At the transition-state theory on r²SCAN+rVV10 (no better than guessing on published processes) level, the initial uptake of bis(cyclopentadienyl)ruthenium with no inhibitor on O(0.5 ML, 3-fold hollow, 2×1)/W(110) versus a-SiO2 with 4.1 OH/nm² (precursor supplied at 10 Pa) (remark: this method missed its lab check on sticking probabilities; first steps on ideal surfaces, not a film's selectivity; one patch of a glass that a learned potential made; the slab has a lower form; this approach missed its lab check on selectivity; uptake on O-covered W may be too high) shows a log10 of the uptake rate on O-covered W over that on SiO2 at 150 °C of 16.4, a log10 of the uptake rate on O-covered W over that on SiO2 at 250 °C of 12.4 and a log10 of the uptake rate on O-covered W over that on SiO2 at 350 °C of 9.7.